Computed values

| Crystal | System | Functional | Remark | Result |
|---|---|---|---|---|
| fcc Rh(111)/B/fcc Rh(111) junction with 12.4 B atoms per nm² | bottom-up stacking order, aligned close-packed rows, the two electrodes twinned with respect to each other | DFT (r2SCAN) | an idealized interface | mean Bader charge of the interlayer's B atoms 0.30 e; shortest B-Rh distance 2.09 Å |
| CoSi<sub>2</sub>/B/CoSi<sub>2</sub> stack (fluorite (111) leads, both Si-terminated, 8.2 B atoms/nm²) | bottom-up stacking order, aligned close-packed rows, the two electrodes twinned with respect to each other | DFT (r2SCAN) | an idealized interface | mean Bader charge of the interlayer's B atoms -0.13 e; shortest B-Si distance 2.48 Å; shortest B-Co distance 1.91 Å |
| the hcp Ru(0001) / 12.3 B atoms per nm² / hcp Ru(0001) junction | listed from the bottom up, close-packed rows parallel | DFT (r2SCAN) | an idealized interface | mean Bader charge of the interlayer's B atoms -0.01 e; shortest B-Ru distance 2.12 Å |